Computed values

## a-Al<sub>2</sub>O<sub>3</sub>/a-In<sub>3</sub>GaZn<sub>2</sub>O<sub>8</sub> stack, Al atom (bonded to 4 O at 1.72 to 1.87 Å; 2.0 Å from the defect's centre; 0.8 Å into the amorphous Al2O3 from the interface) at an O vacancy (charge +2; 0.6 Å into the amorphous In3GaZn2O8 from the interface) in a stack
PBEsol ΔSCF on HSE06 geometries results
remark: atoms' shifts narrowly missed their lab check; one small model of the interface; includes a wider rearrangement of the stack; atoms move off their sites; the frozen core made Al's shifts 12% off in test molecules
E<sub>B</sub>(Al 2p, with defect) − E<sub>B</sub>(Al 2p, same atom without defect): 1.26 eV
initial-state contribution to the Al 2p core-level shift relative to the same atom without the defect: 1.23 eV
screening part of the defect-induced Al 2p core-level shift (same atom, with vs. without the defect): 0.03 eV

## rutile titanium dioxide (P4<sub>2</sub>/mnm, No. 136), substitutional Tc impurity at the Ti site (Tc<sub>Ti</sub>), charge -1, spin 1, about D2h symmetry, nucleus: O with 3 Ti at 1.92 to 2.02 Å, 3.5 Å from the atom with the most spin, mean of 4 alike
r2SCAN on HSE06 geometries results
remark: in a test radical the isotropic part was over 25% off the all-electron value
¹⁷O isotropic hyperfine coupling constant: 0.59 MHz
anisotropic ¹⁷O hyperfine coupling constant b (A∥ = a + 2b): -0.12 MHz